Simulation summary

Fe incorporated on the Ga sublattice adjacent to P incorporated on the N sublattice in GaN (charge -1, spin 2, about Cs symmetry, nucleus: Ga with 4 N at 1.90 to 1.96 Å, 3.27 Å from the atom with the most spin, mean of 2 alike) was studied in PBEsol on HSE06 geometries, where its C$_{Q}$(⁶⁹Ga) equals -14.8 MHz and its Voronoi spin population of the atom equals 0.008 electrons.